DFT results

We ran an optimally tuned hybrid on BONH2 in P21/c and found that its calculated band gap E$_g$ is 7.80 eV.

We ran r²SCAN on LiGa2 in R-3m and found that its E$_{form}$ is -0.19 eV/atom.

When Li$_3$Ni$_3$TaO$_7$ in R3 is calculated with r2SCAN+U, the ρ$_{calc}$ is 6.36 g cm⁻³ and the E$_{compound}$ − E$_{competing}$ phases is 26 meV per atom.

We ran r2SCAN0 on Rb$_2$Ge$_4$O$_9$ in P6$_3$/m and found that its low-frequency dielectric constant is 7.5.

When CoFe$_2$Te$_3$ in Imm2 is calculated with r²SCAN, the E$_{form}$ is 0.04 eV/atom.

When NiO$_2$ in Pnma is calculated with r2SCAN+U, the volume is 9.0 Å³/atom.

When a (0 1 0)-oriented surface of Be$_3$WN$_4$ in Pmn2$_1$ is calculated with r²SCAN, the surface energy σ is 1.01 J/m2.

We ran DD-r2SCANH with spin-orbit coupling on NaTaO$_3$ in R3c and found that its difference between the lowest direct and fundamental band gaps (E$_{dir}$ − E$_g$) in DD-r2SCANH is 0.00 eV.

We ran HSE06 on NaCa$_2$Lu$_2$AsS$_4$ in C2/m (carriers: holes) and found that its smallest principal hole effective mass (HSE06) is 0.24 m₀, its largest principal hole effective mass (HSE06) is 2.00 m₀, its assured hole density-of-states effective mass (HSE06) is 0.79 m₀, its hole Fermi surface complexity factor (HSE06) is 1.7, its assured hole Fermi surface complexity factor (HSE06) is 1.7 and its minimum same-k energy spacing between the topmost valence band and the next near the valence band maximum in HSE06 is 0.86 eV.

We ran r²SCAN on Mg$_{49}$Ge$_{17}$Bi$_6$Sb$_4$ in F$\bar{4}$3m and found that its E$_{form}$ is -0.33 eV/atom.

We ran r2SCAN+U on Mg$_7$VO$_8$ in Fm$\bar{3}$m and found that its net magnetic moment μ is 0.00 μ_B/atom.

When HgZn3 in Pm-3m is calculated with r²SCAN, the v$_F$ (rms) is 15.98 10⁵ m/s, the unscreened plasma frequency along a is 11.08 eV, the intraband plasma frequency for b-axis polarisation is 11.08 eV and the ω$_p$,c is 11.08 eV.

We ran PBEsol on HfPd$_2$Ag$_3$ in P4/mmm and found that its bulk elastic modulus is 147 GPa.

We ran r²SCAN on Mg$_2$Os$_4$Si$_5$ in Ibam and found that its calculated band gap E$_g$ is 0.00 eV.

We ran r2SCAN+rVV10 on PtCdBi in F$\bar{4}$3m and found that its ρ$_{calc}$ is 12.35 g cm⁻³, its E$_{compound}$ − E$_{competing}$ phases is 9 meV per atom, its cohesive energy is 3.63 eV/atom and its N(E$_F$) is 0.33 per eV per atom.

When Ta$_2$Ru$_4$ZnSn in Fd$\bar{3}$m is calculated with HSE06, the volume is 15.1 Å³/atom.

When Al$_2$WO$_6$ in P4$_2$/mnm (temperature: 300, grain: 20) is calculated with r2SCAN+U, the lattice thermal conductivity along the most conductive direction at 300 K (BTE, r2SCAN+U) is 15.78 W m-1 K-1, the average lattice thermal conductivity of the isotopically pure crystal at 300 K (BTE, r2SCAN+U) is 15.46 W m-1 K-1, the Γ$_{4ph}$/Γ$_{total}$ of heat-carrying phonons at 300 K (r2SCAN+U, BTE) is 3.0 %, the r2SCAN+U BTE phonon MFP at 50% thermal conductivity accumulation at 300 K is 64.0 nm, the κ$_{ph}$,a (300 K, r2SCAN+U BTE) is 15.78 W m-1 K-1 and the b-axis κ$_L$ at 300 K from the phonon BTE with r2SCAN+U is 15.78 W m-1 K-1.

When Cr$_2$(SO$_4$)$_3$ in R$\bar{3}$ is calculated with r2SCAN+U, the shear elastic modulus is 45 GPa and the Young's modulus (Y) is 110 GPa.

When CuH in F-43m is calculated with r2SCAN with independent particles and HSE06's gap, where absorption reaches 1 per μm (remark: by direct transitions alone, 1.86 eV above the indirect gap), the threshold energy hν for an absorption coefficient of 1 per micron is 3.31 eV.

When Li$_4$Au$_2$InSn in R3m is calculated with r²SCAN, the polarization contrast in reflectance at 633 nm is 2 points.

When MgVS2 in R-3m (temperature: 300, mass of: Mg, mass: 50.9) is calculated with Boltzmann equation in r2SCAN+rVV10, with Mg's mass set to 50.9 (remark: without scattering by spins), the κ$_L$ along b at 300 K (r2SCAN, phonon BTE, modified mass for one element) is 9.27 W m-1 K-1 and the κ$_{ph}$ ∥ c (300 K, phonon BTE, DFT-r2SCAN, modified mass for one element) is 10.16 W m-1 K-1.

We ran strained cells' levels (r2SCAN, without spin-orbit coupling) on GaGe2AsTe6 in R3 (temperature: 600, bands: hse06, carriers: holes, doping: 19) and found that its deformation potential constant for holes is 1.8 eV.

We ran r²SCAN on Fe$_2$VAl in I$\bar{4}$m2 and found that its shear elastic modulus is 47 GPa and its Young's modulus (Y) is 126 GPa.

When Rh4Be3Al in Im-3m is calculated with r²SCAN, the shear elastic modulus is 121 GPa and the Young's modulus (Y) is 306 GPa.

When TiNb$_2$Ga in P4$_2$/mmc is calculated with r²SCAN, the volume is 16.9 Å³/atom.

We ran r2SCAN+rVV10 on SnBi8Se in R3m (remark: only rough, in a semimetal) and found that its plasma frequency anisotropy ω$_p$,mid/ω$_p$,max along the principal axes is 1.

We ran HSE06 on GeN$_2$S$_2$O$_8$F$_6$ in C2/m and found that its calculated E$_g$^dir is 3.52 eV.

We ran r²SCAN on Al$_{25}$Si$_4$ in I$\bar{4}$3m and found that its net magnetic moment μ is 0.00 μ_B/atom.

We ran r²SCAN on a (0 0 1)-oriented surface of LiMgMn$_2$GeAs in P4mm and found that its surface energy σ is 0.73 J/m2.

When Cs3AlCH2Te2 in Pbca is calculated with r²SCAN, the volume is 32.5 Å³/atom.

When the (111) surface of In3GaO6 in Ia-3 is calculated with r²SCAN, the VBM depth below vacuum is 6.41 eV.

When Ti$_3$BeB$_5$ in Amm2 is calculated with r²SCAN, the E$_{compound}$ − E$_{competing}$ phases is 29 meV per atom and the N(E$_F$) is 0.22 per eV per atom.